DFT results

Q: What does hybrid DFT (HSE06) give for the (011) facet of monazite-type lanthanum orthoarsenate (outermost layer O, subsurface O and LaAs, from the bulk band edges)?
A: The VBM depth below vacuum is 8.46 eV.

Q: What does r2SCAN+rVV10 give for the (210) facet of ordered In0.75Al0.25As [P-43m, #215] (outermost layer As, subsurface InAl, from the bulk band edges)?
A: The electron affinity is 4.28 eV.

Q: What does r2SCAN with HSE06 band edges give for an aluminum self-interstitial (Al(i)) in Al4BaS7 [Pmn2_1, #31] (remark: further charges may be stable)?
A: The zero-phonon line (ZPL) for hole capture at q = +1 is 2.19 eV, the structural relaxation energy after a defect of charge +1 captures a hole is 0.67 eV, the average vibrational quantum for hole capture by a center of charge +1 is 42 meV, the lower limit of the Huang-Rhys parameter for hole capture at q = +1 is 15.8, the classical barrier ΔEb for non-radiative hole capture in the +1 charge state is 0.87 eV and the PL band maximum ħω_max for radiative capture of a VBM hole in charge state +1 is 1.52 eV.

Task: estimate the DFT (r2SCAN) result for the (10-10) surface of Pr2O2Se [P-3m1] (ending in half a plane of Se over PrO, from the bulk band edges) (remark: 4f levels left out).
Answer: electron affinity 3.13 eV

Task: estimate the DFT (r2SCAN) result for the (010) facet of S2Sc2Se [Immm, #71] (outermost layer S2Sc2Se, subsurface S2Sc2Se).
Answer: scalar surface stress ½ Tr f (positive if tensile) 0.8 N/m

Task: estimate the hybrid DFT (HSE06) result for Se on P's site next to Zn on In's site in zinc-blende InP [F-43m].
Answer: net magnetic moment of the defect with charge 0 0 Bohr magnetons

Q: What does DFT (r2SCAN) give for V3Te [Pm-3n]?
A: The volume per atom is 14.6 Å³ per atom.

Task: estimate the r2SCAN+U+rVV10 result for Ge2I6Mn [P-31m, #162].
Answer: E_exf 13.2 meV/Å², layer exfoliation energy (ΔE_exf) 67 meV atom⁻¹ and ionisation energy of the monolayer 6.05 eV